crystal; symmetry; case; functional; remark; result
monoclinic Mn₂CuAl; C2/m; -; r2SCAN meta-GGA; -; net magnetization 0.00 Bohr magnetons per atom
ZnBe2Te3; P31; -; r²SCAN+rVV10; -; "ρ 5.33 g/cc; energy above the convex hull of competing phases 10 meV atom⁻¹; crystal binding energy relative to isolated atoms 3.30 eV atom⁻¹"
tetragonal AlRuO₄; I4₁md; -; HSE06 hybrid DFT; -; volume 9.7 Å³ per atom
tetragonal ZnScO; I4/mmm; -; r2SCAN meta-GGA; -; formation energy -1.97 eV atom⁻¹
monoclinic Y₂ZrSnO₆; C2; -; r2SCAN meta-GGA; -; volume 14.0 Å³ per atom
monoclinic AgMo₂O₂(PO₄)(P₂O₇); P2₁/c; -; r²SCAN+U; not an altermagnet, but too close in energy to one to be ranked; "current spin polarization P (maximized over direction) 0.00 %; maximum altermagnetic spin splitting 0.00 eV; mean altermagnetic band splitting 0.000 eV"
Mn2Cu2C; P-3m1; -; r2SCAN meta-GGA; the magnetic order is undecided; net magnetization 0.00 Bohr magnetons per atom
tetragonal Nb₃MnC; P4/nmm; -; r2SCAN meta-GGA; -; volume 14.7 Å³ per atom
tetragonal Mg₂Ta₈V₃Be₃₆C₃₀; P4/mmm; -; DFT (PBEsol); -; formation energy -0.31 eV atom⁻¹
rhombohedral Er₂Fe₁₄Co₃; R3̄m; -; r2SCAN meta-GGA; -; volume 13.4 Å³ per atom
monoclinic Bi₂Ge₂S₅; P2₁/m; -; r²SCAN+rVV10; -; "ρ 5.85 g/cc; energy above the convex hull of competing phases 33 meV atom⁻¹; crystal binding energy relative to isolated atoms 3.53 eV atom⁻¹"
rhombohedral Th₃P₂N₂; R3̄m; -; r2SCAN meta-GGA; -; formation energy -1.77 eV atom⁻¹
trigonal HgZn₂In₄Se₉; P3m1; -; r²SCAN+rVV10; -; bulk modulus 46 GPa
monoclinic Tl₄SnS₄; C2/m; (201̄) slab; r²SCAN+rVV10; -; surface energy γ 0.24 J m⁻²
monoclinic Li₂RhO₃; C2/m; -; r2SCAN meta-GGA; -; "dominant hopping parameter t for the frontier d bands 0.297 eV; variation in orbital energy among the frontier d orbitals 0.03 eV; bandwidth W of the frontier d manifold 1.60 eV; dimensionality of the strong-hopping network 2"
monoclinic RbPO₃; C2/c; (001) slab; r2SCAN meta-GGA; -; surface energy γ 0.10 J m⁻²